| Formula | Space group | System | Theory | Remark | Result |
|---|---|---|---|---|---|
| elementary step SiH$_3$CH$_3$* → SiH$_2$CH$_3$* + H* on the Si-precovered (15.8 per nm²) Si-terminated PtSi(011) surface, axes b < a < c | - | simulation cell of 1.58 nm² in the surface plane | optB88-vdW//rev-vdW-DF2 | not checked against measurements; the surface itself rearranges; the layer rearranges into a lower form than its reference; an adsorbed state may be short-lived; the search may have missed a lower arrangement of the layer | energy change of the surface reaction, each species adsorbed on its own -1.48 eV |
| amorphous Si$_2$N$_2$O terminated with 1.7 NH$_2$, 3.4 OH and 3.4 NH per nm² | - | C atom (bonded to 3 H and Al; one of 2 alike) of intact adsorbed AlMe2Cl, θ = 0.85 nm⁻² | r2SCAN on r2SCAN+rVV10 geometries | one small patch, and a learned potential made the glass; the surface is metastable, as it has a lower form | Bader effective charge of carbon in the ground state -0.69 e; Bader charge on core-ionised C, counting the hole's positive charge -1.34 e; screening electrons gained by the adsorbate with the core hole (Bader count, which overstates charge transfer) 0.08; initial-state ΔBE(C 1s) range across like atoms (max − min) 0.25 eV |
| otherwise unpassivated GaN(11-20) surface | - | reaction H2O(g) + C2H5* → OH* + C2H6(g) (exchange with a surface group; the molecule's H atom bonds to the surface group's C atom, and the rest of the molecule stays on the surface) at a surface Ga atom, adjacent N-H group, surface supercell of 1.14 nm² | HSE06-D3(BJ)//r2SCAN+rVV10 | not checked against measurements | adsorption energy of the reactant before it reacts (negative values mean binding) -1.48 eV; energy of the separated products relative to the separated reactants -0.05 eV; reaction energy from separated reactants to separated products, best site found -0.85 eV; reaction energy to the adsorbed product state, referenced to the separated reactants, before desorption -0.61 eV; energy of desorption of the gaseous product 0.56 eV |
| reaction TaCp2N* → TaCp2* + N* on N-terminated ε-TaN(10-11) | - | - | harmonic transition-state theory on optB88-vdW//rev-vdW-DF2 | the same calculation in rev-vdW-DF2 missed its lab check on barriers; an adsorbate's ring lies on the surface, and has nearly left its metal; the saddle has no imaginary mode on a rigid slab; the barrier may be far too high, as the path may not begin at the reactant's lowest pose | log10 of the forward rate constant in s⁻¹ at 200 °C -5.0; log10 of the forward rate constant in s⁻¹ at 300 °C -2.0; log10 of the forward rate constant in s⁻¹ at 400 °C 0.1 |
| Si(OH)$_3$–OSi(OSiH$_3$)$_3$ + H2O (aqueous Si–O cleavage, SiO$_2$ cluster model) | - | in neat water with 3 additional explicit waters, associative route | PBE0-D3(BJ)/SMD//B3LYP-D4 | this method missed its lab check | Gibbs energy of activation at 25 °C taken as the largest increase from the reactants or any preceding minimum 78.3 kJ/mol; log₁₀(k$_{TST}$/s⁻¹) per bond (pure H₂O, 25 °C) -0.9 |
| monoclinic zirconia | P2$_1$/c, #14 | C–Al defect pair (C$_{O}$–Al$_{Zr}$), charge +1, on the O site with 3 Zr at 2.05 to 2.16 Å, atom: Al with 4 O at 1.83 to 1.94 Å and 1 C at 1.92 Å, part of the defect | r2SCAN ΔSCF | such values missed their lab check, which had only other elements | Al 2p core-level binding energy shift relative to substitutional Al on the Zr site in charge state -1 -0.99 eV; Al 2p BE shift due to initial-state effects, relative to the Al-on-Zr defect at q = -1 -0.83 eV; final-state component of the Al 2p CLS (vs. Al_Zr with q = -1) -0.16 eV |
| Ni(iPr-dad)2 adsorbed on Ni/Si-terminated NiSi(111) precovered with 3.9 I per nm² | - | 1.54 nm² cell, iPr-dad: 1,4-diisopropyl-1,4-diazabutadiene | optB88-vdW//rev-vdW-DF2 | the same calculation in rev-vdW-DF2 missed its lab check on clean surfaces; it binds differently on the clean surface | change in E$_{ads}$ with respect to the pristine surface (positive = less strongly bound) 0.49 eV |
| HCHO* → CH$_2$* + O* step on the (0001) facet of Ru precovered with 1.3 COD per nm² | - | 1.59 nm² cell, cod: 1,5-cyclooctadiene | optB88-vdW//rev-vdW-DF2 | the same calculation in rev-vdW-DF2 missed its lab check on clean surfaces' barriers; any barrier to entering the layer is left out | transition-state level on the energy profile, with the gas-phase reactant as zero -0.50 eV |
| gaseous MoO2F | - | name: fluorodioxomolybdenum | binary-encounter-Bethe (BEB) theory on G0W0 levels//ωB97X-D3(BJ) | not checked against measurements | electron-impact ionization rate constant (Maxwellian EEDF, T$_e$ = 2 eV) 1e-16 m³/s; electron-impact ionization rate constant (Maxwellian EEDF, T$_e$ = 3 eV) 1e-15 m³/s; electron-impact ionization rate constant (Maxwellian EEDF, T$_e$ = 5 eV) 7.9e-15 m³/s; electron-impact ionization rate constant (Maxwellian EEDF, T$_e$ = 10 eV) 4.8e-14 m³/s |
| (100)-oriented aluminum with 3.1 × 10¹⁴ oxygen atoms/cm² added to its bare surface | - | recoil ejection of O from the surface, PKA: outermost O with 3 O–Al bonds to the surface, E$_{PKA}$ = 10.07 eV, direction: outward normal, cell: 1.27 nm², temperature: 0 K, one trajectory | r2SCAN molecular dynamics | - | normal kinetic energy of the O atom at 57.08 fs 1.14 eV; normal kinetic energy of the O atom at 71.85 fs 0.88 eV; normal kinetic energy of the O atom at 88.15 fs 0.73 eV |
| the gas-phase dissociation Zr(NMe2)(OH)2⁺ → Zr(OH)2 + NMe2⁺ (rearranged) | - | - | ωB97M-V//ωB97X-D3(BJ) | not checked against measurements; a ground state's spin is unsure | dissociation energy D_0 3.95 eV |
| SiIOH on a tetragonal MoSi$_2$(110) surface terminated by both Mo and Si atoms | - | - | optB88-vdW//rev-vdW-DF2 | the same calculation in rev-vdW-DF2 missed its lab check; some starts fell apart, so it may be short-lived | formation energy with H$_2$O(g), SiH$_4$(g), HI(g) and H$_2$(g) as reference species -2.93 eV |
| interstitial B at the Σ3 (112)[1-10] symmetric tilt grain boundary in L12 Al3Sc | - | solute coverage 0.61 atoms/nm² | r2SCAN + Landauer transport | this method missed its lab check on pure metals' clean boundaries; may not be converged | added area-specific resistance vs. the undoped boundary 0.030 fΩ m²; areal resistance 1.81 fΩ m²; mean electron reflection probability 50.4 %; conductance per area from the Landauer formula 0.2788 ×10¹⁵ S/m² |
| *MoO(HCl)(NH$_2$)Cl$_3$ → *MoO(NH$_2$)Cl$_3$ + *HCl on β-Mo$_2$N(001) (Mo/N-terminated) | - | - | harmonic transition-state theory on RPBE//rev-vdW-DF2 | only an estimate, as no saddle converged | log10 of the forward rate constant in s⁻¹ at 200 °C 13.0; log10 of the forward rate constant in s⁻¹ at 300 °C 13.1; log10 of the forward rate constant in s⁻¹ at 400 °C 13.1; 300 °C reverse rate constant per site at unit coverages, log10(k/s⁻¹) -10.9 |
| thermal ALD of Ir on Ir(111) from Ir(hfac)(CO)2, then NH3 | - | doses: 10 Pa for 2 s then 100 Pa for 10 s, with 5 s purges, hfac: hexafluoroacetylacetonate | a mean-field microkinetic model on r2SCAN+rVV10//rev-vdW-DF2 (worse than guessing on published processes) | this model missed its lab check; the model has no sink for the precursor's carbon, so any that stays limits growth; no sign that the precursor is stable | T$_{max}$ of the ALD window (temperature scan from 50 to 400 °C) 400 °C |
| ZrO$_2$ model cluster Zr(OH)$_3$-OZr(OH)$_3$ at the third transition state of its zirconium–oxygen bond cleavage by H$_3$PO$_4$ in aqueous medium | - | 4 further explicit waters, etchant at 1 mol/L, a path on which the metal first binds the new group; at this point: Zr-O breaks | B3LYP-D4/C-PCM | - | Zr–O(leaving group) distance 3.064 Å; abs(ν$_{imag}$) 63 cm⁻¹ |